According to HSE06, orthorhombic Ni3GeSe4 (Amm2) has a D(E) averaged from about 0.4 eV below to about 0.4 eV above EF of 0.563 states/eV per atom.